First-principles data

tetragonal PbAg2PAs (space group P4mm) by PBEsol (remark: doubtful) => average DOS within approximately ±0.2 eV of the Fermi level 0.433 states/eV per atom
monoclinic GeSiO4 (space group C2), at 3 GPa by rigid-ion Morse (force field) => atomic volume 15.0 A^3/atom